Simulation summary

When the (101̄0) surface plane of Cd₃MgZn₂O₆ in P31m (film thickness 5.1 Å) is calculated with PBEsol, the ionization energy is 6.0 eV.

We ran r²SCAN+rVV10 on the (010) surface of HgP4 in P21/c (7.8 Å film) and found that its ionization energy is 5.1 eV.